PET-MAD-S 1.6 (machine-learned potential) run on Rb4GaVF12 (P-3m1) finished: elastic constant C44 = 8.61 GPa
r2SCAN run on hexagonal Y4As2S3 (P-6m2, hexagonal) finished: elastic constant C44 = 27.34 GPa, Poisson's ratio (Hill average) = 0.295, longitudinal speed of sound in a polycrystal = 5.107 km/s, transverse speed of sound in a polycrystal = 2.754 km/s, elastic Debye temperature = 310.9 K
PET-MAD-S 1.6 (machine-learned potential) run on MgZn4S4Se (R3m) finished: elastic constant C44 = 24.82 GPa
PET-OMAD-S (machine-learned potential) run on rhombohedral AlBNAs (R3m, rhombohedral) finished: elastic constant C44 = 66.05 GPa, Poisson's ratio (Hill average) = 0.251, longitudinal speed of sound in a polycrystal = 7.873 km/s, transverse speed of sound in a polycrystal = 4.541 km/s, elastic Debye temperature = 649.3 K
PET-OMAD-S (machine-learned potential) run on rhombohedral SnSi7C8 (R3m, rhombohedral) finished: elastic constant C44 = 125.7 GPa, Poisson's ratio (Hill average) = 0.195, Vickers hardness (empirical estimate) = 23.02 GPa, longitudinal speed of sound in a polycrystal = 10.18 km/s, transverse speed of sound in a polycrystal = 6.268 km/s, elastic Debye temperature = 925.8 K
PBE+D3(BJ) run on hexagonal HfMoS4 (P-6m2, hexagonal) finished: elastic constant C44 = 9.23 GPa, Poisson's ratio (Hill average) = 0.285
rigid-ion Morse (force field) run on rhombohedral Mn2TiSnO6 (R3, rhombohedral) finished: elastic constant C44 = 95.03 GPa, Poisson's ratio (Hill average) = 0.273, longitudinal speed of sound in a polycrystal = 7.347 km/s, transverse speed of sound in a polycrystal = 4.105 km/s, elastic Debye temperature = 606.6 K
PET-MAD-S 1.6 (machine-learned potential) run on trigonal Ga2CS (P3m1, trigonal) finished: elastic constant C44 = 36.86 GPa, Poisson's ratio (Hill average) = 0.239, longitudinal speed of sound in a polycrystal = 5.996 km/s, transverse speed of sound in a polycrystal = 3.511 km/s, elastic Debye temperature = 459.8 K